DFT results

We ran optB88-vdW//rev-vdW-DF2 on CHCHCCH/Ru(10-11) (remark: the same calculation in rev-vdW-DF2 missed its lab check) and found that its formation energy relative to CH4(g) and H2(g) is 3.09 eV. We ran r2SCAN+rVV10//rev-vdW-DF2 on H transfer from adsorbed SiH2OC(CH3)(CHC(CH3)(O)) to the Si-terminated PtSi(011) surface (lattice constants b < a < c) to give SiHOC(CH3)(CHC(CH3)(O))* and H* (remark: the same calculation in rev-vdW-DF2 missed its lab check; an earlier saddle may be higher; no saddle was found on the path; the top lies below the separated reactants or products) and found that its Ea along the proposed path (from the adsorbed reactant) is -0.10 eV. When CF2C(O)CCO(a) → CFC(O)CCO(a) + F(a) on the Cu(111) facet is calculated with rev-vdW-DF2 (remark: not checked against measurements), the energy of reaction with all species adsorbed separately is -0.16 eV. When the hop of a host Ti atom into an adjacent Ti vacancy in TiAl2 in #65 (jump distance 2.99 Å, fractional displacement (0.5, 0.19, 0), cell with a < b) is calculated with r2SCAN (remark: not checked against measurements; not relaxed in its magnetic state), the forward hop barrier is 2.42 eV. When an S atom (bonded to O and Al of the surface; accepting an H bond from O) of reacted atomic S (turned into HOS (with OH from the slab, on Al)) on amorphous Al2O3 with a surface OH density of 7.2 nm⁻² (surface concentration Γ = 0.90 nm⁻²) is calculated with PBEsol ΔSCF on r2SCAN+rVV10 geometries (remark: its lab check passed, but had no case like this; one small patch, and a learned potential made the glass; the surface is metastable, as it has a lower form; other products may be lower; less sure, as electrons probably drifted into a level that the hole pulls down), the S 2p3/2 binding energy (referenced to the vacuum level of the adsorbate-free surface, calibrated to one measured line) is 168.40 eV. When an O atom (bonded to 2 In, 1 Ga and 1 Zn; 2.96 Å from the defect) at interstitial H (charge -1; as H on metal; nearest metals Zn at 1.7 Å, Zn at 1.8 Å, Zn at 2.9 Å, In at 3.0 Å and Ga at 3.6 Å) in InGaZnO4 (amorphous, low density, 5.24 g/cm³) is calculated with r2SCAN (remark: not checked against measurements; a learned potential made the glass; usually not the lowest form at this charge; includes a lasting rearrangement of the glass; without the cell's charged background, about 0.2 eV higher per unit of positive charge; with the core hole its sign may differ), the initial-state O 1s core-level binding energy shift relative to the O average in the defect-free film is 0.17 eV and the initial-state oxygen 1s core-electron binding energy minus that of the same atom without the defect is -0.33 eV. We ran r2SCAN on r2SCAN+rVV10 geometries on the reaction Si-CH3 + HCl → Si-Cl + CH4 of one molecule with one Si-CH3 bond in amorphous Si40C44H60 (SiC:H, [H] = 42 at.%) (at one 1.89 Å bond picked for a low product, with the attacked Si bonded to 4 C, and the leaving C to 3 H and 1 Si at angles of 104°, 109° and 122° to the bond) (remark: the same calculation in r2SCAN+rVV10 missed its lab check on reaction energies; the glass is a bond-switching model) and found that its net reaction energy (zero at infinitely separated molecule and glass, byproduct evolved as free gas, exothermic negative) is -1.37 eV. We ran r2SCAN-D4/SMD//B3LYP-D4 with no outer waters and a literature proton hydration energy on the aqueous equilibrium [As(OH)3] ⇌ [AsO(OH)2]⁻ + H⁺ (remark: the same calculation in ωB97M-V/SMD missed its lab check; the method's mean absolute error on like measurements is 4.0 log units) and found that its pK_a at 25 °C is 14.3. We ran r2SCAN on r2SCAN+rVV10 geometries on the reaction Hf-O + HCl → Hf-Cl + H-O of one molecule with one Hf-O bond in amorphous HfSiO4 (at one 1.99 Å bond picked for a low transition state, with the attacked Hf bonded to 5 O, and the leaving O to 1 Si and 1 Hf at an angle of 109° to the bond) (remark: barely checked against measurements; a learned potential made the glass; probably about 0.2 eV too low, to judge by coupled cluster on molecules; the search is unsure in glasses with a metal; the attacked bond doesn't fully break) and found that its energy of the activated complex relative to the free gas and the bare glass is 0.01 eV and its activation energy relative to the molecule's lowest-energy state next to the bond is 0.20 eV. When a Zn atom (neighbours O at 1.98, 2.02 and 2.08 Å; H at 1.59 Å; nearest metal Ga at 2.78 Å; 1.59 Å from the defect) at an O vacancy holding two H (charge 0; as two H on metals; the missing O was bonded to 2 In, 1 Ga and 1 Zn; nearest metals Zn at 1.9 Å, In at 2.2 Å, Ga at 2.3 Å, In at 2.6 Å and Zn at 3.1 Å) in a-InGaZnO (In:Ga:Zn = 2:1:2) is calculated with HSE06 ΔSCF on r2SCAN geometries (remark: not checked against measurements; a learned potential made the glass; includes a lasting rearrangement of the glass), the core-electron binding energy shift ΔCEBE of Zn 2p from the Zn mean in the defect-free film is 0.70 eV. When a Ga atom (bonded to 4 O; 2.39 Å from the defect) at an O vacancy (charge +2; the missing O was bonded to 3 Ga and 1 Zn; nearest metals Ga at 1.9 Å, Zn at 2.4 Å, Ga at 2.4 Å, Ga at 2.5 Å and Ga at 3.2 Å) in Ga-Zn-O in the amorphous phase (Ga:Zn at. ratio 5:1) is calculated with r2SCAN (remark: such values missed their lab check; a learned potential made the glass), the ⁷¹Ga quadrupolar coupling constant C_Q is -13.4 MHz and the EFG asymmetry parameter η is 0.51. When the Ti(OH)3 + F⁺ + 2e⁻ channel in the electron ionization of gas-phase TiF(OH)3 is calculated with B2GP-PLYP-D3(BJ)//ωB97X-D3(BJ) (remark: not checked against measurements), the Eth (thermochemical, 0 K) is 23.17 eV. When the gas-phase reaction Hf(SiH3)4 → Hf(SiH3)3 + SiH3 is calculated with a collision-limit estimate on PBE0-D3(BJ) (remark: not checked against measurements), the log10 k∞ (s⁻¹), upper bound, 200 °C is -9.0, the log10 k∞ (s⁻¹), upper bound, 300 °C is -4.2 and the log10 k∞ (s⁻¹), upper bound, 400 °C is -0.9. We ran rev-vdW-DF2//r2SCAN+rVV10 on the reaction Ru(C6H6)(chd) → C12H13Ru* + H* (by C-H scission; Ru(C6H6)(chd) = (benzene)(1,3-cyclohexadiene)ruthenium) on bare W(110) surface (supercell area of 1.13 nm²) (remark: r2SCAN+rVV10 missed its lab check on barriers; crowded by its periodic images; the adsorbed molecule has a nearly broken bond) and found that its activation barrier from the adsorbed state is 1.09 eV. We ran HSE06 ΔSCF on r2SCAN geometries on a Ru-on-Zr substitution (RuZr) in monoclinic zirconia in #14 (charge -2, atom: Zr with 7 O at 1.97 to 2.29 Å, 3.9 Å from the defect) (remark: such values missed their lab check, which had only other elements) and found that its EB(Zr 3d) − EB(Zr 3d, perfect crystal) is -0.80 eV. We ran PBE0-D3(BJ)/SMD//B3LYP-D4 on Si–O bond cleavage in Si(OH)3-OTi(OH)3 (titanium silicate cluster model) by HF in aqueous solution (plus 3 explicit H2O, etchant conc. 1 M, proceeding associatively) (remark: this method missed its lab check; includes the metal's uptake of water; the metal may hold too few waters; forms with a further bridge, which can be much lower, were left out) and found that its G(product complex) − G(separated reactants) at 25 °C is 0.2 kJ/mol. When the aqueous equilibrium [Cu(C2O4)(H2O)]⁻ + C2O4²⁻ ⇌ [Cu(C2O4)2]³⁻ + H2O (ligand, in any protonation state: oxalate) is calculated with r2SCAN-D4/SMD//B3LYP-D4 with 12 explicit outer waters (remark: the same calculation in ωB97M-V/SMD missed its lab check; the method's mean absolute error on like measurements is 1.9 log units), the log stability constant (log₁₀ K) at 25 °C is 0.0. We ran ωB97M-V/SMD//B3LYP-D4 on the aqueous-phase oxidation of GaCl2(H2O)-AsH2 (a model cluster for GaAs) with Br2 at the Ga-As bond (3 additional explicit water molecules, 1 M etchant, stepwise oxidation) (remark: this method missed its lab check; includes the metal's uptake of water; the metal may hold too few waters) and found that its electronic complexation energy (reactant complex minus separated reactants) is -51.5 kJ/mol, its electronic energy of the first transition state relative to the separated reactants (As-Br forms and Br-Br breaks) is -46.5 kJ/mol, its electronic energy of the first intermediate relative to the separated reactants (with the bond whole and no new group other than water on the metal after the oxidant has split) is -186.7 kJ/mol, its electronic energy of the second transition state relative to the separated reactants (As-O forms, As-Br breaks and H transfer) is -83.1 kJ/mol, its electronic energy of the second intermediate relative to the separated reactants (with the bond whole and no new group other than water on the metal after the oxidant has split) is -205.3 kJ/mol and its electronic energy of the third intermediate relative to the separated reactants (with the bond whole and no new group other than water on the metal after the oxidant has split) is -207.5 kJ/mol. We ran rev-vdW-DF2 on the elementary step CCCC* → CCC* + C* on CoAl(110) with mixed Al/Co termination (remark: not checked against measurements; the program warned about an electronic state) and found that its energy of reaction with all species adsorbed separately is 0.15 eV. We ran r2SCAN ΔSCF on r2SCAN+rVV10 geometries on a Cl atom (bonded to Ga; accepting an H bond from N; one of 3 alike) of intact adsorbed GaCl3 on (0001) surface of β-Si3N4 with NH2 and NH coverages of 6.0 and 6.0 nm⁻² (surface concentration Γ = 0.67 nm⁻²) (remark: its lab check passed, but had no case like this) and found that its Cl 2p3/2 binding energy (referenced to the vacuum level of the adsorbate-free surface, calibrated to one measured line) is 203.07 eV. When a Co-on-Si substitution (CoSi) in 3C-silicon carbide (global-minimum configuration found for each charge state) is calculated with DD-r2SCAN (remark: not checked against measurements), the V_rel (q = +1, EF = VBM) is -0.6 Å3, the ΔV_rel (q = +1, EF = EC) is -0.9 Å3, the biaxial strain coefficient of the formation energy ((001) plane, tensile strain positive) in charge state +1, Fermi energy at the valence-band maximum is 12 meV/% and the slope of defect formation energy vs. tensile strain, uniaxial stress along [110], charge +1, Fermi level at the valence band edge is 7 meV/%. We ran rev-vdW-DF2//r2SCAN+rVV10 on initially bare Ag(100), after adsorbing 9.0 Br per nm² (1.33 nm² cell) (remark: a rebuilt layer, which a real surface needn't reach; r2SCAN+rVV10 missed its lab check on level shifts) and found that its work function is 6.09 eV and its ΔΦ relative to the unmodified surface is 1.56 eV. We ran ωB97M-V//ωB97X-D3(BJ) on the gas-phase dissociative ionization e⁻ + Si(CH2tBu)(OMe)3 → Si(CH2tBu)(OMe)2⁺ + OCH3 + 2 e⁻ (remark: not checked against measurements) and found that its Eth (thermochemical, 0 K) is 10.78 eV. We ran B2GP-PLYP-D3(BJ)//ωB97X-D3(BJ) on dissociative ionization of gas-phase MgBr(NH2) by electron impact to give Mg(NH2)⁺ + Br + 2e⁻ (remark: not checked against measurements) and found that its Eth (thermochemical, 0 K) is 11.31 eV.